Within rVV10, TiSeTe in No. 164 is found to have a volume of 25.0 Å³/atom.